First-principles data

CsInPuSe$_{3}$ (space group #11) was studied in r2SCAN+rVV10, where its field gradient Vzz (Cs) equals 6.49 ×10²¹ V/m², its field gradient's asymmetry (Cs) equals 0.90, its quadrupole coupling size (Cs) equals 0.539 MHz, its highest NQR line (Cs) equals 0.105 MHz, its field gradient Vzz (In) equals -6.86 ×10²¹ V/m² and its field gradient's asymmetry (In) equals 0.13.

Within r2SCAN+rVV10, Rb$_{2}$LiRuBr$_{6}$ (space group #12) is found to have a field gradient Vzz (Rb) of 1.77 ×10²¹ V/m², a field gradient's asymmetry (Rb) of 0.28, a quadrupole coupling size (Rb) of 5.71 MHz, a highest NQR line (Rb) of 2.89 MHz, a field gradient Vzz (Li) of 0.017 ×10²¹ V/m² and a field gradient's asymmetry (Li) of 0.54.

Within r2SCAN+rVV10, Sr$_{2}$SnSb$_{2}$ (space group #127) is found to have a field gradient Vzz (Sb) of -30.5 ×10²¹ V/m², a field gradient's asymmetry (Sb) of 0.64, a quadrupole coupling size (Sb) of 400 MHz and a highest NQR line (Sb) of 112 MHz.

Within r2SCAN+rVV10, FrBaAsSe$_{4}$ (space group #11) is found to have a field gradient Vzz (As) of 2.73 ×10²¹ V/m², a field gradient's asymmetry (As) of 0.45, a quadrupole coupling size (As) of 20.5 MHz and a highest NQR line (As) of 10.6 MHz.

BaCuSn$_{2}$ (space group #65) was studied in r2SCAN meta-GGA, where its field gradient Vzz (Ba) equals -2.67 ×10²¹ V/m², its field gradient's asymmetry (Ba) equals 0.67, its quadrupole coupling size (Ba) equals 15.3 MHz, its highest NQR line (Ba) equals 8.18 MHz, its field gradient Vzz (Cu) equals -1.60 ×10²¹ V/m² and its field gradient's asymmetry (Cu) equals 0.32.

Within r2SCAN meta-GGA, Nb2Ge (space group I4/mmm) is found to have a field gradient Vzz (Ge) of -3.14 ×10²¹ V/m², a field gradient's asymmetry (Ge) of 0.00, a quadrupole coupling size (Ge) of 14.9 MHz and a highest NQR line (Ge) of 2.48 MHz.

Within r2SCAN meta-GGA, Sr$_{3}$Co$_{2}$Ge$_{7}$ (space group #65) is found to have a field gradient Vzz (Co) of 3.31 ×10²¹ V/m², a field gradient's asymmetry (Co) of 0.07, a quadrupole coupling size (Co) of 33.6 MHz and a highest NQR line (Co) of 7.20 MHz.

Ba$_{3}$AsAt$_{2}$ (space group #12) was studied in r2SCAN+rVV10, where its field gradient Vzz (As) equals 1.05 ×10²¹ V/m², its field gradient's asymmetry (As) equals 0.10, its quadrupole coupling size (As) equals 7.86 MHz and its highest NQR line (As) equals 3.94 MHz.